Calculated properties

Calculations on Ce-doped monoclinic HfO₂ (P21/c) with 12.5% of cation sites substituted (Hf₂₈Ce₄O₆₄ SQS supercell, one configuration, matched to the polar phase's (001) plane at -2% biaxial strain, own lowest-energy orientation) with r2SCAN+rVV10 (remark: the monoclinic phase is strongly distorted) yield a mean Born charge of cerium of 5.42 e, a mean Born charge of hafnium of 5.23 e and a mean Born charge of oxygen of -2.63 e.